When LuZr8 (space group P6/mmm, No. 191) is calculated with v2-sregTM, the density of states within about 0.2 eV of the Fermi level is 0.699 states/eV per atom.

We ran LDA (VWN) on NbS (niobium monosulfide) (space group P-6m2, No. 187) and found that its density of states within about 0.2 eV of the Fermi level is 0.632 states/eV per atom and its mean Fermi velocity is 5.563 10⁵ m/s.

When NiCo4Pd (space group P3m1) (on the lattice of PtCo4Pd) is calculated with PBEsol, the density of states within about 0.2 eV of the Fermi level is 0.960 states/eV per atom, the spin polarisation near the Fermi level is -64.02 %, the largest spin moment on one atom is 1.790 μB and the orbital moment of the most magnetic element is 0.093 μB.

We ran BEEF-vdW on bcc palladium and found that its density of states within about 0.2 eV of the Fermi level is 1.409 states/eV per atom and its mean Fermi velocity is 4.276 10⁵ m/s.

When Ag3Pd3InSb (space group Imm2) (+1.2% biaxial strain in the (010) plane) is calculated with r2SCAN, the density of states within about 0.2 eV of the Fermi level is 0.353 states/eV per atom, the energy relative to the unstrained cell is 2.568 meV/atom and the mean in-plane stress, positive in tension is 1.925 GPa.

We ran HSE06 on LaGe (lanthanum monogermanide) (space group Cmcm, No. 63) and found that its density of states within about 0.2 eV of the Fermi level is 0.607 states/eV per atom, its mean Fermi velocity is 3.872 10⁵ m/s, its shear modulus (Hill average) is 45.64 GPa, its Young's modulus (Hill average) is 112.2 GPa, its Poisson's ratio (Hill average) is 0.229 and its longitudinal speed of sound in a polycrystal is 4.463 km/s.

We ran vdW-DF-C09 on Zr5Te4 (space group I4/m, No. 87) (-0.8% biaxial strain in the (001) plane) and found that its density of states within about 0.2 eV of the Fermi level is 0.607 states/eV per atom.

We ran r2SCAN on Fe4IrMnSi2 (space group P-4m2, No. 115) and found that its density of states within about 0.2 eV of the Fermi level is 0.490 states/eV per atom, its spin polarisation near the Fermi level is -10.15 % and its largest spin moment on one atom is 2.769 μB.